First-principles data

According to RPBE on r²SCAN geometries, Sn on W's site in amorphous WSi2 (mean over sites) (remark: not checked against measurements; a learned potential made the glass; sites were chosen for an easy hop of the host's atom) has a barrier to jump into a neighbouring W vacancy of 0.74 eV.